Computed values

According to PBEsol+D3, triclinic Cu3Na3P2Se2S6 in P1 (remark: doubtful: it includes the strain energy of another functional's geometry) has an E_form of -0.6 eV/atom. According to DFT-r2SCAN, tetragonal Ni2Cr in I4/mmm has an E_form of 0.1 eV/atom.